Calculated properties

We ran r2SCAN meta-GGA on the complex formed by zirconium on the silicon site and the oxygen vacancy (Zr_Si–V_O) in α-quartz SiO₂ (P3₂21, No. 154) (charge 0, atom: O with 1 Si at 1.61 Å and 1 Zr at 1.92 Å, 1.9 Å from the defect) (remark: the vacancy's electrons may be shared out unevenly) and found that its Bader charge of O (ground state) is -1.42 e and its change in the Bader charge of O (from the perfect crystal) is 0.20 e.